Computed values

Q: What does r2SCAN+rVV10 give for bcc W(110) on hexagonal CdS(10-10) (remark: this method failed a lab check: work of separation)?
A: The ideal work of separation is 1.93 J/m2.

Q: What does r2SCAN give for PdSi on GaN(10-10)?
A: The areal energy density of the interface is 1.21 J/m2.

Task: estimate the r2SCAN+rVV10 result for cubic Fe(110) on cubic TiNiSn(110).
Answer: minimum atom–atom distance between film and substrate 2.45 Å and dipole potential step across the interface 0.28 eV

Q: What does r2SCAN give for substitutional Al on the Si site at the Mo(110)/4H-SiC(0001) interface (0.61×10¹⁴ per cm²) (remark: the reference site may not be converged; an idealized interface; this method failed its lab check on Si and Ge)?
A: The dopant energy at the interface minus that in bulk 4H-SiC is -0.75 eV.